Calculations on the first intermediate in the aqueous cleavage of the Sn-O bond of Sn(OH)3-OIn(OH)2(H2O) (a cluster model of an oxide of In, Ga, Zn or Sn, such as IGZO or ITO) by HF with H3O⁺ (3 further explicit waters, etchant at 1 mol/L, its parts already together, a path on which the metal first binds the new group; at this point: with the bond whole and a new group other than water on the metal) with B3LYP-D4/C-PCM yield a d(Sn–O) for the bond to the leaving group of 2.145 Å, a Sn–F bond distance (new bond) of 2.039 Å and an angle between the newly bound group and the leaving group at the reaction center of 86 °.
Calculations on the first transition state in the aqueous cleavage of the Sn-O bond of Sn(CH3)2(OH)-OSn(OH)2CH3 (a cluster model of a tin-oxo resist) by H3PO4 (3 further explicit waters, etchant at 1 mol/L, a path on which the metal first binds the new group; at this point: Sn-O forms and Sn-O breaks) with B3LYP-D4/C-PCM yield a d(Sn–O) for the bond to the leaving group of 2.166 Å, an imaginary frequency magnitude of 57 cm⁻¹, a d(Sn–O) of the forming bond of 2.691 Å and an angle between the incoming and leaving groups at the reaction center of 65 °.
With B3LYP-D4/C-PCM, we obtain for the first transition state in the aqueous cleavage of the Sn-O bond of Sn(OH)F2-OSn(OH)3 (a cluster model of SnO2) by HF (3 further explicit waters, etchant at 1 mol/L, a path on which the metal first binds the new group; at this point: Sn-F forms) a d(Sn–O) for the bond to the leaving group of 2.057 Å, an imaginary frequency magnitude of 59 cm⁻¹, a d(Sn–F) of the forming bond of 3.473 Å and an angle between the incoming and leaving groups at the reaction center of 67 °.
With B3LYP-D4/C-PCM, we obtain for the second transition state of Sn-O bond rupture in the wet etching of SnO2 by aqueous HF2⁻ (cluster model Sn(OH)3-OSn(OH)3) (3 further explicit waters, etchant at 1 mol/L, a path on which the metal first binds the new group; at this point: Sn-F forms) a d(Sn–O) for the bond to the leaving group of 2.135 Å, an imaginary frequency magnitude of 87 cm⁻¹, a d(Sn–F) of the forming bond of 2.972 Å and an angle between the incoming and leaving groups at the reaction center of 74 °.
Calculations on the first intermediate (INT1) of the Sn(OH)3-OSn(OH)3 + HF2⁻ reaction in water (Sn–O bond cleavage, cluster model of SnO2) (4 further explicit waters, etchant at 1 mol/L, a path on which the metal first binds the new group; at this point: with the bond whole and a new group other than water on the metal) with B3LYP-D4/C-PCM yield a d(Sn–O) for the bond to the leaving group of 2.133 Å, a Sn–F bond distance (new bond) of 2.026 Å and an angle between the newly bound group and the leaving group at the reaction center of 89 °.